Computed values

Compound  Symmetry  Functional  Result
La2Rh6B  Fm-3m  DFT-r2SCAN  electrons per atom (filled shells, La 5d) 2.3; band centre from the Fermi level (filled shells, La 5d) -2.64 eV; electrons per atom (filled shells, La 4f) 0.3; band centre from the Fermi level (filled shells, La 4f) -1.87 eV; electrons per atom (filled shells, Rh 4d) 8.2; band centre from the Fermi level (filled shells, Rh 4d) -2.23 eV
PtPdCaGe2  P4/nmm, #129  DFT-r2SCAN  field gradient Vzz (Ca) 0.92 ×10²¹ V/m²; field gradient's asymmetry (Ca) 0.00; quadrupole coupling size (Ca) 0.904 MHz; highest NQR line (Ca) 0.194 MHz; field gradient Vzz (Pd) 4.48 ×10²¹ V/m²; field gradient's asymmetry (Pd) 0.00